Simulation summary

ScHfPd6 (space group P4/mmm), Co substituting for Pd (next to 8 Pd and 4 Sc), 1 in 24 / r2SCAN+rVV10 (remark: doubtful) / substitution energy 1.33 eV
GaSbTa6 (space group #200), Nb_Ta defect, 1 in 24 / MACE-MPA-0 (machine-learned potential) / substitution energy -0.22 eV
Al4AsGa2Sb5 (space group #5), Ge_Sb defect (site 2 of 5), 1 in 15 / SOGGA (remark: doubtful: it includes the strain energy of another functional's geometry) / substitution energy 0.69 eV
Al2CaO4 (space group #11), Hf_Al defect (site 2 of 2), 1 in 8 / HSE (remark: doubtful) / substitution energy 3.18 eV
ordered Cd0.5Zn0.5Se0.25Te0.75 (space group #115), Sb_Te defect (next to 2 Cd and 2 Zn), 1 in 12 / r²SCAN / substitution energy 1.61 eV
Ag5Al4Cu (space group #6), Zn_Ag defect (site 4 of 5), 1 in 20 / optPBE-vdW (remark: doubtful: it includes the strain energy of another functional's geometry) / substitution energy 0.15 eV
MgScSe2 (space group #160), Cl_Se defect (site 1 of 2), 1 in 14 / BEEF-vdW (remark: doubtful: it includes the strain energy of another functional's geometry) / substitution energy 0.37 eV
RuCu2Al6 (space group P-3m1), Zn substituting for Cu, 1 in 8 / GGA-PBEsol / substitution energy 0.36 eV
As2Bi3SbY6 (space group #2), La_Y defect (next to 3 As and 3 Bi), 1 in 18 / PET-OMat-S (machine-learned potential) / substitution energy -0.14 eV
AgAl5Cu2 (space group #8), Ga_Al defect (next to 3 Ag, 5 Al and 5 Cu), 1 in 15 / PET-OMAD-S (machine-learned potential) / substitution energy 0.19 eV
C11b Cr2Al (space group I4/mmm), Re substituting for Cr, 1 in 18 / HSE (remark: doubtful: it includes the strain energy of another functional's geometry) / substitution energy -1.36 eV
Li3Nb4O12Sr (space group #204), S_O defect, 1 in 24 / GGA-PBEsol / substitution energy 4.00 eV
Ti2WNb2C5 (space group R3m), Sn substituting for Nb (site 2 of 2), 1 in 8 / PET-MAD-S 1.6 (machine-learned potential) / substitution energy 4.83 eV
Cu3AsSe4 (space group P-43m), Si substituting for As, 1 in 8 / GGA-PBEsol / substitution energy -1.12 eV
C2HfN5Zr6 (space group #44), P_N defect (site 4 of 5), 1 in 10 / GGA-PBEsol (remark: doubtful: two programs disagree under PBEsol) / substitution energy 2.87 eV
NiAs-type TiSe (space group P63/mmc), Bi substituting for Ti, 1 in 18 / SevenNet-0 (machine-learned potential) / substitution energy 3.76 eV